Computed values

With r2SCAN on HSE06 geometries, we obtain for Si on Al's site next to a vacancy of N in wurtzite AlN (P63mc) (charge -3, spin 1/2, about Cs symmetry, nucleus: N with 3 Al at 1.80 to 1.82 Å, 2.66 Å from the atom with the most spin, mean of 2 alike) (remark: the sign means little, as η is near 1) a ¹⁴N NQCC of 0.23 MHz.